At the r2SCAN level, Ti dissolved interstitially in low-k organosilicate glass (SiCOH) with two CH3 groups for every three Si (charge 0, mean over cells' lowest sites) (remark: not checked against measurements; the glass is a bond-switching model) shows a solution energy (against bulk Ti) of 2.15 eV and a solution energy (against a free Ti atom) of -2.49 eV. At the PBEsol on r²SCAN geometries level, a vanadium dopant on a Mo site in Mo$_{3}$Si [Pm-3n, #223] (remark: not checked against measurements) shows a solution energy (against bulk V and bulk Mo) of -0.52 eV. At the optB86b-vdW on r²SCAN geometries level, a Nb dopant on a Si site in Ni$_{2}$Si [Pnma, #62] (rich limits set by the pure elements or spontaneous vacancies, ignoring other compounds) (remark: not checked against measurements) shows a solution energy (Ni-rich, Nb from bulk Nb) of 0.14 eV and a solution energy (Si-rich, Nb from bulk Nb) of 1.75 eV. At the RPBE on r²SCAN geometries level, a Ru interstitial defect in NbSi$_{2}$ [P6$_{2}$22, #180] (remark: not checked against measurements) shows a solution energy (against bulk Ru) of 2.37 eV. According to RPBE on rescaled r²SCAN geometries, the bound S–vacancy pair, with the vacancy on the N site, in TiAlN$_{2}$ [I4$_{1}$/amd, #141] (S next to 3 Al and 3 Ti and 2 N, including the vacancy's formation, S taken from H2S with release of H2, removed N referred to the pure element) (remark: not checked against measurements) has a solution energy (without zero-point energy) of 3.55 eV and a solution energy (with zero-point energy from r2SCAN) of 3.50 eV. At the r²SCAN on r²SCAN+rVV10 geometries level, one N2 molecule in Na$_{2}$Si$_{2}$O$_{5}$ glass (at one cell's lowest site, centred 2.44 Å from the nearest atom of the undisturbed glass, closest contact N to Na 2.48 Å) (remark: not checked against measurements; a learned potential made the glass) shows a solution energy (from the free gas, negative if bound) of 0.17 eV. According to DD-PBE0 on r²SCAN geometries, a single interstitial Ag atom in a-La$_{2}$Si$_{2}$O$_{7}$ (charge +1, Fermi level at mid-gap, mean over cells' lowest sites) (remark: not checked against measurements; a learned potential made the glass; the glass settled further in some cells) has a solution energy (against a free Ag atom) of -1.41 eV. According to RPBE on r²SCAN geometries, a Rh dopant on a Ta site in Ta$_{4}$N$_{5}$ [I4/m, #87] (remark: not checked against measurements) has a solution energy (against bulk Rh and bulk Ta) of 4.36 eV. At the r2SCAN level, a single interstitial Ni atom in a-LaAlO$_{3}$ (charge +1, Fermi level at mid-gap, mean over cells' lowest sites) (remark: not checked against measurements; a learned potential made the glass) shows a solution energy (against bulk Ni) of 1.16 eV and a solution energy (against a free Ni atom) of -3.43 eV. According to PBEsol on r²SCAN geometries, Y on Hf's site in HfC [Fm-3m] (remark: not checked against measurements) has a solution energy (against bulk Y and bulk Hf) of 2.14 eV. At the PBEsol on r²SCAN geometries level, Y on W's site in WN [Pm-3m] (remark: not checked against measurements) shows a solution energy (against bulk Y and bulk W) of 1.28 eV. According to RPBE on r²SCAN geometries, a Mn dopant on an O site in IrO$_{2}$ [P4$_{2}$/mnm, #136] (remark: not checked against measurements) has a solution energy (against bulk Mn and O2) of 3.53 eV. According to HSE06 on r²SCAN geometries, an interstitial Ge atom in a-SiOₓ (x = 1.5) (charge +2, Fermi level at mid-gap, mean over cells' lowest sites) (remark: not checked against measurements; the glass is a bond-switching model) has a solution energy (against a free Ge atom) of 1.53 eV. According to optB86b-vdW on r²SCAN geometries, an Ag dopant on a Ni site in NiSi$_{2}$ [Fm-3m, #225] (rich limits set by the pure elements or spontaneous vacancies, ignoring other compounds) (remark: not checked against measurements) has a solution energy (Ni-rich, Ag from bulk Ag) of 3.40 eV and a solution energy (Si-rich, Ag from bulk Ag) of 2.41 eV. According to r2SCAN, a Cr interstitial defect in IrSi [Pnma, #62] (remark: not checked against measurements) has a solution energy (against bulk Cr) of 1.97 eV. At the RPBE on r²SCAN geometries level, a Fe interstitial defect in TaB$_{2}$ [P6/mmm, #191] (remark: not checked against measurements; it pushes an atom of B off its site) shows a solution energy (against bulk Fe) of 4.23 eV. According to r2SCAN, a Sb dopant on a N site in TiN [Fm-3m, #225] (remark: not checked against measurements) has a solution energy (against bulk Sb and N2) of 11.36 eV. According to RPBE on r²SCAN geometries, an Al dopant on a N site in TaN [P-62m, #189] (remark: not checked against measurements; may not be converged with the cell's size) has a solution energy (against bulk Al and N2) of 7.99 eV. At the r2SCAN level, an interstitial Rh in OSG (SiCOH) (a quarter of bridging linkages CH$_{2}$) (charge +2, Fermi level at mid-gap, mean over cells' lowest sites) (remark: not checked against measurements; the glass is a bond-switching model) shows a solution energy (against bulk Rh) of 7.00 eV and a solution energy (against a free Rh atom) of 1.59 eV. According to RPBE on r²SCAN geometries, a single interstitial Hf atom in a-TaN (relaxed from the largest voids, mean over sites) (remark: not checked against measurements; a learned potential made the glass; an estimate, as the glass settled further at some sites) has a solution energy (against bulk Hf) of -0.45 eV. According to DD-PBE0 on r²SCAN geometries, a single interstitial Co atom in a-MgSiO$_{3}$ (charge -1, Fermi level at mid-gap, mean over cells' lowest sites) (remark: not checked against measurements; a learned potential made the glass; the glass settled further in some cells) has a solution energy (against a free Co atom) of 1.32 eV. According to r2SCAN, a K dopant on a Mo site in MoC [P-6m2, #187] (remark: not checked against measurements) has a solution energy (against bulk K and bulk Mo) of 10.08 eV. At the PBEsol on r²SCAN geometries level, a Si dopant on a Sc site in ScAl [Pm-3m, #221] (rich limits set by the pure elements or spontaneous vacancies, ignoring other compounds) (remark: not checked against measurements; may not be converged with the cell's size) shows a solution energy (Sc-rich, Si from bulk Si) of 1.33 eV and a solution energy (Al-rich, Si from bulk Si) of 0.40 eV. At the r²SCAN+rVV10 on rescaled r²SCAN geometries level, the bound O–vacancy pair, with the vacancy on the Ta site, in Ta$_{5}$N$_{6}$ [P6$_{3}$/mcm, #193] (the lowest of the inequivalent Ta sites, O next to 2 Ta and 4 N, including the vacancy's formation, O taken from H2O with release of H2, removed Ta referred to the pure element) (remark: not checked against measurements; the real crystal is probably full of vacancies, unlike this ideal one; a site further from the vacancy may bind it more) shows a solution energy (without zero-point energy) of 3.28 eV and a solution energy (with zero-point energy from r2SCAN) of 3.08 eV.